DFT results

ZrCr₂ (001) surface (I4₁/amd, no. 141), terminated by a half-occupied layer of Cr, with Zr beneath | r²SCAN | surface energy γ 1.99 J/m^2
KTlBr₄ (101) surface (Pnna, no. 52), Br-terminated, with Tl, Br, Br, Br and K beneath | r2SCAN+rVV10 | surface energy γ 0.25 J/m^2
CaBiVO₅ (011) surface (Pbca, no. 61), O-terminated, with O, CaV, O, O and BiO₂ beneath | r²SCAN | surface energy γ 0.75 J/m^2
HfGeS (P4/nmm), (101) surface, ending in S over Ge | r²SCAN | surface energy γ 1.13 J/m^2
Sr₅Bi₂O₂ (001) surface (P4/mmm, no. 123), terminated by a half-occupied layer of Bi, with 2 Sr beneath | r2SCAN+rVV10 | surface energy γ 1.18 J/m^2
calcite-type zinc carbonate (101̄7) surface, terminated by a half-occupied layer of ZnO₂, with CO and ZnO₂ beneath | r²SCAN | surface energy γ 0.63 J/m^2
ScIn(BO3)2 (R-3), (10-14) surface, ending in half a plane of O over half a plane of O and ScInB2O2 | r²SCAN | surface energy γ 0.95 J/m^2
lithium tetrafluoroantimonate (210) surface (P2₁3, no. 198), F-terminated, with Sb beneath | r²SCAN | surface energy γ 0.38 J/m^2
Fe₅B₂P (101) surface (I4/mcm, no. 140), terminated by a half-occupied layer of P, with Fe beneath | r²SCAN | surface energy γ 2.41 J/m^2
ordered In₀.₅Al₀.₅Sb (112̄0) surface (R3m, no. 160), InAlSb₂-terminated, with InAlSb₂ beneath | r2SCAN+rVV10 | surface energy γ 0.62 J/m^2
barium oxide (0001) surface (P6₃/mmc, no. 194), BaO-terminated, with BaO beneath | r2SCAN+rVV10 | surface energy γ 0.44 J/m^2
AlCr₃VS₈ (112̄0) surface (R3m, no. 160), terminated by a half-occupied layer of Cr₂S₄, with AlCrVS₄ beneath | r²SCAN | surface energy γ 0.79 J/m^2
Cu₅V₂O₁₀ (102̄) surface (P2₁/c, no. 14), terminated by 0.5 O (out of 2 O), with Cu (out of Cu₂O), a half-occupied layer of O, Cu, O, a half-occupied layer of O, CuO (out of Cu₂O), 1.5 O (out of 2 O) and VO beneath | r²SCAN | surface energy γ 0.82 J/m^2
Fe₇(PO₄)₆ (011̄) surface (P1̄, no. 2), terminated by O (out of FeO), with a half-occupied layer of O, Fe (out of FeO) and PO₂ beneath | r2SCAN+U | surface energy γ 0.85 J/m^2
Hf₄C₃N (011̄8) surface (R3̄m, no. 166), Hf₄C₃N-terminated, with Hf₄C₃N beneath | r²SCAN | surface energy γ 1.81 J/m^2
YRh₄B₄ (101) surface (P4₂/nmc, no. 137), terminated by a half-occupied layer of Y, with B beneath | r²SCAN | surface energy γ 2.23 J/m^2